Calculated properties

Within r2SCAN+rVV10 with HSE06 band edges, the point defect S_Cl in monoclinic C8H20Cl4N2Pb [P21/c, No. 14] (Wyck. 4e, frac. coords [0.04, 0.69, 0.22]) (remark: further charges may be stable; By its imaginary polar vibration the perfect crystal would distort at 0 K, and these numbers are for the undistorted form) is found to have a number of unpaired electrons in the 0 charge state of 1 and a number of unpaired electrons in the -1 charge state of 0.00.

The point defect V_Te in 3R-MoTe2 (Wyckoff site 3a, x = 0, y = 0, z = 0.25) was studied in r2SCAN+rVV10 with HSE06 band edges (remark: further charges may be stable), where its number of unpaired electrons in the 0 charge state equals 0.00 and its number of unpaired electrons in the -1 charge state equals 1.

Within r2SCAN with HSE06 band edges, the point defect V_Te in monoclinic BiTeO4 [C2, No. 5] (4c site (0.23, 0.63, 0.64)) (remark: further charges may be stable) is found to have a number of unpaired electrons in the +1 charge state of 1, a number of unpaired electrons in the -1 charge state of 1 and a number of unpaired electrons in the -2 charge state of 0.00.

Within r2SCAN with HSE06 band edges, the point defect Li_Mg in orthorhombic MgGeO3 [Pbca, No. 61] (8c site (0.16, 0.12, 0.51)) (remark: further charges may be stable) is found to have a number of unpaired electrons in the 0 charge state of 1 and a number of unpaired electrons in the -1 charge state of 0.00.

The point defect V_Mg in orthorhombic ordered Mg0.5Zn0.5O [Pmc21, No. 26] was studied in r2SCAN with HSE06 band edges, where its number of unpaired electrons in the -1 charge state equals 1 and its number of unpaired electrons in the -2 charge state equals 0.00.

Ge on P's site in hexagonal Li3P [P63/mmc] was studied in r2SCAN with HSE06 band edges, where its number of unpaired electrons in the +1 charge state equals 2, its number of unpaired electrons in the 0 charge state equals 1 and its number of unpaired electrons in the -1 charge state equals 0.00.

Within r2SCAN with HSE06 band edges, Mg on Ti's site in MgTi2O2(PO4)2 [P21/c] is found to have a number of unpaired electrons in the +1 charge state of 1, a number of unpaired electrons in the 0 charge state of 0.00, a number of unpaired electrons in the -1 charge state of 1 and a number of unpaired electrons in the -2 charge state of 0.00.

Within r2SCAN with HSE06 band edges, La vacancy in SrLaGaO4 [I4mm] is found to have a number of unpaired electrons in the +1 charge state of 2, a number of unpaired electrons in the 0 charge state of 1, a number of unpaired electrons in the -1 charge state of 0.00, a number of unpaired electrons in the -2 charge state of 1 and a number of unpaired electrons in the -3 charge state of 0.00.

Within r2SCAN+rVV10 with HSE06 band edges, the point defect Mn_Si in monoclinic SiSeS [C2/m, No. 12] is found to have a number of unpaired electrons in the 0 charge state of 3, a number of unpaired electrons in the -1 charge state of 4 and a number of unpaired electrons in the -2 charge state of 5.

The point defect Zr_i in polar orthorhombic ZrO2 was studied in r2SCAN with HSE06 band edges (remark: further charges may be stable), where its number of unpaired electrons in the +4 charge state equals 0.00, its number of unpaired electrons in the +3 charge state equals 1, its number of unpaired electrons in the +1 charge state equals 1 and its number of unpaired electrons in the 0 charge state equals 0.00.

Interstitial Nb in LaNbO4 [I41/a] was studied in r2SCAN with HSE06 band edges, where its number of unpaired electrons in the -1 charge state equals 0.00.

The point defect Mo_Sc in trigonal CsScMo2O8 [P-3m1, No. 164] was studied in r2SCAN with HSE06 band edges (remark: further charges may be stable), where its number of unpaired electrons in the +3 charge state equals 0.00, its number of unpaired electrons in the +2 charge state equals 1, its number of unpaired electrons in the +1 charge state equals 2 and its number of unpaired electrons in the 0 charge state equals 3.

The point defect Al_Si in petedunnite (CaZnSi2O6) [C2/c, No. 15] was studied in r2SCAN with HSE06 band edges, where its number of unpaired electrons in the +2 charge state equals 1, its number of unpaired electrons in the +1 charge state equals 0.00, its number of unpaired electrons in the 0 charge state equals 1 and its number of unpaired electrons in the -1 charge state equals 0.00.

F vacancy in K2LiGaF6 [Fm-3m] was studied in r2SCAN with HSE06 band edges, where its number of unpaired electrons in the +1 charge state equals 0.00, its number of unpaired electrons in the 0 charge state equals 1 and its number of unpaired electrons in the -1 charge state equals 0.00.

The point defect Vac_O in alphaII-VO(PO4) (2c site (0.25, 0.25, 0.75)) was studied in r2SCAN+rVV10 with HSE06 band edges (remark: further charges may be stable), where its number of unpaired electrons in the +2 charge state equals 0.00 and its number of unpaired electrons in the +1 charge state equals 1.

Within r2SCAN with HSE06 band edges, the point defect Ca_Y in orthorhombic CaY2S4 [Pnma, No. 62] (4c site (0.39, 0.25, 0.92)) (remark: further charges may be stable) is found to have a number of unpaired electrons in the 0 charge state of 1 and a number of unpaired electrons in the -1 charge state of 0.00.

Within r2SCAN with HSE06 band edges, the point defect V_Zn in monoclinic Cu2ZnSiTe2S2 [C2, No. 5] is found to have a number of unpaired electrons in the 0 charge state of 0.00, a number of unpaired electrons in the -1 charge state of 1 and a number of unpaired electrons in the -2 charge state of 0.00.

Within r2SCAN with HSE06 band edges, the point defect Cl_O in wolframite-type MgWO4 [P2/c, No. 13] (4g site at (0.28, 0.39, 0.06)) (remark: further charges may be stable) is found to have a number of unpaired electrons in the +1 charge state of 0.00 and a number of unpaired electrons in the 0 charge state of 1.

The point defect Mo_V in columbite-type MgV2O6 [Pbcn, No. 60] was studied in r2SCAN with HSE06 band edges (remark: further charges may be stable), where its number of unpaired electrons in the +1 charge state equals 0.00 and its number of unpaired electrons in the 0 charge state equals 1.

The point defect Vac_O in cubic HfV2O7 [Pa-3, No. 205] (24d site (0.06, 0.7, 0.41)) was studied in r2SCAN with HSE06 band edges (remark: further charges may be stable), where its number of unpaired electrons in the +2 charge state equals 0.00 and its number of unpaired electrons in the +1 charge state equals 1.

N on O's site in InSiO3 [P-31m] was studied in r2SCAN with HSE06 band edges, where its number of unpaired electrons in the 0 charge state equals 1 and its number of unpaired electrons in the -1 charge state equals 0.00.

The point defect Te_V in monoclinic V2Te2O9 [P21/c, No. 14] (Wyck. 4e, frac. coords [-0.0, 0.25, 0.04]) was studied in r2SCAN with HSE06 band edges, where its number of unpaired electrons in the +1 charge state equals 0.00, its number of unpaired electrons in the 0 charge state equals 1 and its number of unpaired electrons in the -1 charge state equals 0.00.

The point defect Se_Sb in half-Heusler VRuSb was studied in r2SCAN with HSE06 band edges (remark: further charges may be stable), where its number of unpaired electrons in the +1 charge state equals 0.00 and its number of unpaired electrons in the 0 charge state equals 1.

Cl on O's site in CrO3 [Ama2] (site 4b at 0.25 0.28 0.13) was studied in r2SCAN+rVV10 with HSE06 band edges, where its number of unpaired electrons in the +1 charge state equals 0.00 and its number of unpaired electrons in the 0 charge state equals 1.